Calculated properties

DFT-PBEsol predicts that a neutral K vacancy (next to 6 K and 4 Tl) in KTl (Cmce) (24-atom cell) (remark: doubtful: the moment doesn't fit the electron count, so bands are partly filled on this k-mesh) has a total spin moment per cell of 0.826 μB and a maximum local spin moment of 0.041 μB.
DFT (LDA) gives an In-on-Pb substitution (In_Pb) (site 2 of 3) in Pb6CdTe7 (I4/mmm) (substituted fraction x = 1/12) (remark: doubtful: it includes the strain energy of another functional's geometry) a substitution energy E_sub of 0.22 eV.
optB88-vdW gives TaPd2 (I4/mmm) a bulk modulus B0 of 211 GPa.
DFT (LDA) gives NiCu15 (P-6m2) a DOS near EF (about ±0.4 eV) of 0.362 states/eV per atom.
DFT-PBEsol gives AlCu3 (Pmmn) a theoretical energy gap of 0.00 eV.
DFT-r2SCAN gives a neutral Sr vacancy in SrNiSnGe2 (I4mm) (25-atom cell) a mean outward NN displacement Δr around the defect of -0.051 Å and a maximum host-atom displacement Δr_max of 0.204 Å.
DFT-r2SCAN predicts that Ta substituting for Pu in PuOsB2 (Pnma) (1 in 8) (remark: doubtful: it includes the strain energy of another functional's geometry) has a substitution energy E_sub of 0.91 eV.
optB86b-vdW predicts that a Lu-on-W substitution (Lu_W) in D019 WIr3 (substituted fraction x = 1/6) has a DOS near EF (about ±0.4 eV) of 0.483 states/eV per atom.
DFT-r2SCAN gives the (11-20) surface of SrAg2Zn (R-3m) (6.8 Å film) a DOS near EF (about ±0.2 eV) of 0.454 states/eV per atom.
DFT-r2SCAN predicts that a Ta-on-Hf substitution (Ta_Hf) in HfFeZn4 (F-43m) (substituted fraction x = 1/4) (remark: doubtful: the cells may be in different spin or electronic states, so their differences needn't come from the stated change) has a substitution energy E_sub of -0.37 eV.
vdW-DF3-opt1 predicts that neutral Pt on the Si site (Pt_Si) (site 1 of 3) in La2Pt3AuSi4 (P-4m2) (30-site supercell, all Δμ = 0 relative to the elemental phases) (remark: doubtful: it includes the strain energy of another functional's geometry) has an energy of formation of 1.31 eV.
vdW-DF3-opt1 gives a Cu-on-Au substitution (Cu_Au) in BaAu (Pnma) (substituted fraction x = 1/16) a DOS near EF (about ±0.4 eV) of 0.654 states/eV per atom.
DFT-HSE06 gives an Al-on-Ga substitution (Al_Ga) (next to 12 Ga) in AgGa7 (Fm-3m) (substituted fraction x = 1/28) a DOS near EF (about ±0.4 eV) of 0.358 states/eV per atom.
DFT-PBEsol predicts that Fe2Ga3 (P-3m1) has a bulk modulus B0 of 123 GPa.
DFT-r2SCAN gives the neutral Pb vacancy (V_Pb) (6-fold site) in Pb2AsI (R3m) (28-atom simulation cell) a mean outward NN displacement Δr around the defect of 0.033 Å and a maximum host-atom displacement Δr_max of 0.117 Å.
DFT-PBEsol gives the (100) surface of Rb2K2OBr2 (I4/mmm) (10.3 Å film) an EA of 1.61 eV.
DFT-r2SCAN gives the (001) facet of NbW6Mo5 (Immm) (20.1 Å slab) a theoretical energy gap of 0.00 eV.
BEEF-vdW predicts that a Hf-on-Ti substitution (Hf_Ti) in TiNb2Mo5 (I4/mmm) (substituted fraction x = 1/4) (remark: doubtful: it includes the strain energy of another functional's geometry) has a substitution energy E_sub of 0.25 eV.
DFT-PBEsol predicts that MnFe4Pt4Ni (P4mm) (remark: not the ground state) has a DOS near EF (about ±0.4 eV) of 0.836 states/eV per atom, a spin polarisation near the Fermi level of -26.66 % and a maximum local spin moment of 3.414 μB.
MEAM (force field) gives the (110) surface of MnFe3 (P4/mmm) (7.8 Å film) a surface formation energy of 2.08 J/m².
DFT (LDA) predicts that the (110) facet of CoGaGe (F-43m) (5.9 Å slab) has a theoretical energy gap of 0.00 eV.
BLYP predicts that the (110) surface of Ti2Co (I4/mmm) (10.4 Å film) has a DOS near EF (about ±0.2 eV) of 1.159 states/eV per atom, a spin polarisation near the Fermi level of 1.74 % and a maximum local spin moment of 0.132 μB.
DFT-HSE06 gives the (0001) facet of hexagonal LaH3O3 (P63/m) (9.5 Å slab) a theoretical smallest direct gap of 5.497 eV.
DFT-HSE06 predicts that an Al-on-Sn substitution (Al_Sn) in TiSnS4 (P2221) (substituted fraction x = 1/4) has a theoretical E_gap (HOMO-LUMO) of 1.284 eV, a total spin moment per cell of 1 μB and a maximum local spin moment of 0.311 μB.